Computed values

Within hybrid DFT (HSE06), substitutional Ir (Ir_Si) in Si (lowest-energy configuration for each charge state) (remark: it may have changed its form) is found to have an E_form(ε = +1%) − E_form(ε = 0), uniaxial σ ∥ [110], q = 0, lowest-energy orientation of -53 meV.
A vanadium atom occupying a B lattice site in c-BN (lowest-energy configuration for each charge state) was studied in hybrid DFT (HSE06) (remark: it may have changed its form; not checked against measurements), where its formation enthalpy change of the defect in charge state -1 with uniaxial loading along [110] to +1% strain, preferred orientation, Fermi energy at the valence-band edge equals -350 meV.